formula & space group & functional & remark & result \\
\hline
NaCa2HSiO4 & P21 & r2SCAN meta-GGA & - & D$_{calc}$ 2.55 g/cm³; crystal binding energy relative to isolated atoms 5.21 eV/atom \\
Ba$_3$NiS$_5$ & I4/mcm, no. 140 & r2SCAN meta-GGA & - & D$_{calc}$ 4.37 g/cm³; energy relative to competing phases 139 meV per atom; crystal binding energy relative to isolated atoms 4.46 eV/atom; total density of states (TDOS) at E$_F$ 0.62 per eV per atom \\
Cu$_3$PS$_4$ & I$\bar{4}$2m, no. 121 & r2SCAN+rVV10 & - & D$_{calc}$ 4.28 g/cm³; energy relative to competing phases 7 meV per atom; crystal binding energy relative to isolated atoms 3.90 eV/atom \\
TlB$_2$F$_7$ & P3$_1$, no. 144 & an optimally tuned hybrid (PBE-based) & - & optimally tuned α$_{SR}$ 64.9 %; spread of the Wannier function used for tuning 1.13 Å² \\
InF$_3$ & R$\bar{3}$c, no. 167 & r2SCAN+rVV10 & - & magnetic moment 0.00 μ_B/atom \\
EuSO$_4$ & P2$_1$/m, no. 11 & r2SCAN meta-GGA & - & maximum local magnetic moment 6.79 μB; μ_0M_s 1.05 T; energy of the lowest non-ferromagnetic order relative to the ferromagnetic state 1 meV per magnetic atom \\
RaBaHf$_2$O$_6$ & Fm$\bar{3}$m, no. 225 & HSE06 hybrid DFT & - & theoretical VBM–CBM gap 5.19 eV \\
Y4C3 & I-43d & r2SCAN+rVV10 & - & formation energy from the elements -0.42 eV/atom \\
CuOsO$_3$ & C2/m, no. 12 & r2SCAN meta-GGA & - & V/N 14.0 Å3/atom \\
KInSn$_2$S$_6$ & C2/m, no. 12 & r2SCAN meta-GGA & - & formation energy from the elements -0.79 eV/atom \\
KBe$_2$H$_5$ & C2, no. 5 & HSE06 hybrid DFT & - & theoretical direct band gap 6.62 eV \\
GdNi9Si4 & I4/mcm & r2SCAN meta-GGA & the magnetic order is undecided & magnetic moment 0.52 μ_B/atom \\